Simulation summary

Compound  Symmetry  Method  Remark  Result
yttrium oxytelluride (Y2O2Te)  I4/mmm, no. 139  DFT (r2SCAN)  no self-trapped carrier was found  electron self-trapping energy 0.00 eV
Ca4Bi2O9  P-3c1, no. 165  DFT (r2SCAN)  -  electron self-trapping energy 0.33 eV; energy of the self-trapped electron level below the conduction band edge 1.26 eV; self-trapping energy of a metal- or metalloid-centered electron polaron 0.33 eV
brookite titania  Pbca, no. 61  DFT (r2SCAN)  no self-trapped carrier was found  electron self-trapping energy 0.00 eV
γ-Y2Si2O7  P21/c  DFT (r2SCAN)  -  electron self-trapping energy 0.07 eV; energy of the self-trapped electron level below the conduction band edge 1.37 eV
delafossite CuAlO2  R-3m  DFT (r2SCAN)  no self-trapped carrier was found  electron self-trapping energy 0.00 eV
Ag2HgSiO4  Fmm2  DFT (r2SCAN)  no self-trapped carrier was found  electron self-trapping energy 0.00 eV
orthorhombic yttrium tungstate  -  DFT (r2SCAN)  -  electron self-trapping energy 0.78 eV; energy of the self-trapped electron level below the conduction band edge 2.18 eV
Ba4Nb2O9  P-62m, no. 189  DFT (r2SCAN)  -  electron self-trapping energy 0.52 eV; energy of the self-trapped electron level below the conduction band edge 1.60 eV; self-trapping energy of a metal- or metalloid-centered electron polaron 0.52 eV
tetragonal PTO  P4mm, no. 99  DFT (r2SCAN)  no self-trapped carrier was found  electron self-trapping energy 0.00 eV; self-trapping energy of a metal- or metalloid-centered electron polaron 0.00 eV
β-sodium gallate  -  DFT (r2SCAN)  no self-trapped carrier was found  electron self-trapping energy 0.00 eV
calcite-type ScBO3  R-3c  DFT (r2SCAN)  -  electron self-trapping energy 0.46 eV; energy of the self-trapped electron level below the conduction band edge 1.47 eV; E_CBM − E_level for an electron self-trapped on boron 0.00 eV
NbVO5  P4/nmm, no. 129  DFT (r2SCAN)  no self-trapped carrier was found  electron self-trapping energy 0.00 eV; self-trapping energy of a metal- or metalloid-centered electron polaron 0.00 eV
CuIn3Sb2Te2  P-4m2, no. 115  DFT (r2SCAN)  no self-trapped carrier was found  electron self-trapping energy 0.00 eV; self-trapping energy of a metal- or metalloid-centered electron polaron 0.00 eV
BiNbO4  Cmc21  DFT (r2SCAN)  no self-trapped carrier was found  electron self-trapping energy 0.00 eV
barium metatantalate (BaTa2O6)  Pmc21, no. 26  DFT (r2SCAN)  no self-trapped carrier was found  electron self-trapping energy 0.00 eV
corundum-type Mg4Nb2O9  -  DFT (r2SCAN)  -  electron self-trapping energy 0.56 eV; energy of the self-trapped electron level below the conduction band edge 1.44 eV; E_CBM − E_level for an electron self-trapped on niobium 1.44 eV
corundum-type Mg4Ta2O9  -  DFT (r2SCAN)  -  electron self-trapping energy 0.65 eV; energy of the self-trapped electron level below the conduction band edge 1.89 eV
MoO3  Pbcn  DFT (r2SCAN)  no self-trapped carrier was found  electron self-trapping energy 0.00 eV; self-trapping energy of a metal- or metalloid-centered electron polaron 0.00 eV
Hg2CdTe3  Cc, no. 9  r²SCAN+rVV10  no self-trapped carrier was found  electron self-trapping energy 0.00 eV; self-trapping energy of a metal- or metalloid-centered electron polaron 0.00 eV
cubic calcium titanium oxide  Pm-3m, no. 221  DFT (r2SCAN)  no self-trapped carrier was found  electron self-trapping energy 0.00 eV; self-trapping energy of a metal- or metalloid-centered electron polaron 0.00 eV
spinel zinc indate  Fd-3m, no. 227  DFT (r2SCAN)  no self-trapped carrier was found  electron self-trapping energy 0.00 eV; self-trapping energy of a metal- or metalloid-centered electron polaron 0.00 eV
tetragonal SrSnO3  I4/mcm  DFT (r2SCAN)  no self-trapped carrier was found  electron self-trapping energy 0.00 eV; self-trapping energy of a metal- or metalloid-centered electron polaron 0.00 eV
RbNbOI4  C2, no. 5  r²SCAN+rVV10  no self-trapped carrier was found  electron self-trapping energy 0.00 eV; self-trapping energy of a metal- or metalloid-centered electron polaron 0.00 eV
La3BiO6  I213  DFT (r2SCAN)  -  electron self-trapping energy 0.89 eV; energy of the self-trapped electron level below the conduction band edge 2.37 eV; self-trapping energy of a metal- or metalloid-centered electron polaron 0.89 eV